We ran harmonic transition-state theory on r2SCAN+rVV10//rev-vdW-DF2 on the reaction H2O2* → OOH* + H* on Rh(111) precovered with 1.9 (MeCp) per nm² (1.57 nm² cell) (remark: the same calculation in rev-vdW-DF2 missed its lab check on clean surfaces' barriers; any barrier to entering the layer is left out; the slab's lower magnetic state isn't used) and found that its common logarithm of the reaction probability per surface collision from the gas phase at 300 °C, layer blocking not included is 0.0.